Simulation summary

- IrTe7Cl7 (P-1): r²SCAN+rVV10 mean Bader charge (Ir) -0.39 e, mean Bader charge (Te) 0.60 e, mean Bader charge (Cl) -0.54 e
- MnAu3Zn4 (C2/m): r²SCAN states at Fermi level with spin-orbit coupling 0.27 per eV per atom
- K3(B12H12)I (R-3m): r²SCAN shifted to the HSE06 gap refractive index at 589 nm (across c) 1.82, refractive index at 589 nm (along c) 1.81
- Zr4PdCu3 (Cm): r²SCAN mean Bader charge (Zr) 1.33 e, mean Bader charge (Pd) -1.70 e, mean Bader charge (Cu) -1.20 e
- C22H26Br2N2O2 (P-1): r²SCAN+rVV10 hole mass (at 17° from the normal to the ac plane) 11 m_e, hole mass (at 20° from c) 13 m_e, hole mass (at 19° from the normal to the bc plane) 36 m_e
- CsTl3In2Cl6 (C2/m): r²SCAN+rVV10 electron mass (at 6° from c) 0.37 m_e, electron mass (at 6° from the normal to the bc plane) 0.64 m_e, electron mass (along b) 0.75 m_e
- CaMg3Pd (Cmmm): r²SCAN mean Bader basin volume (Ca) 16.8 Å³, mean Bader basin volume (Mg) 16.9 Å³, mean Bader basin volume (Pd) 49.0 Å³
- CaScZn2 (P4/mmm): r²SCAN wavelength (dip in reflectance) 580 nm, reflectance (dip in reflectance) 47 %
- CaAuF6 (P-1): r²SCAN elastic constant (C44) 58.1 GPa, elastic constant (C55) 27.2 GPa, elastic constant (C66) 10.7 GPa, elastic constant (C14) 12.1 GPa, elastic constant (C15) 2.2 GPa, elastic constant (C16) 4.2 GPa
- CsDyGeBr6 (P312): r²SCAN+rVV10 (remark: 4f levels left out) calculated band gap 3.9 eV
- Zr2Ni3Pt3 (Pmmm): r²SCAN colour CIELAB (L*) 82, colour CIELAB (a*) 0.00, colour CIELAB (b*) 0.00, colour CIELAB (C*) 0.00
- YRhC2 (Amm2): r²SCAN field gradient Vzz (Y) -1.04 ×10²¹ V/m², field gradient's asymmetry (Y) 0.15, field gradient Vzz (Rh) 18.9 ×10²¹ V/m², field gradient's asymmetry (Rh) 0.13, field gradient Vzz (C) -3.44 ×10²¹ V/m², field gradient's asymmetry (C) 0.44
- YSc3P3 (P2_13): r²SCAN elastic constant (C11) 175 GPa, elastic constant (C12) 58.7 GPa, elastic constant (C44) 32.6 GPa
- Rb2PuCl5 (Pnma): r²SCAN+rVV10 bulk over shear modulus 1.86, longitudinal sound speed 3.00 km/s, transverse sound speed 1.68 km/s, mean sound speed 1.87 km/s, Debye temperature 181 K, minimum lattice thermal conductivity 0.38 W/(m K)
- BaRhPdAl5 (Imm2): r²SCAN formation energy -0.7 eV/atom
- Ba5Ca4 (I4/mmm): r²SCAN net magnetic moment 0.0 μB/atom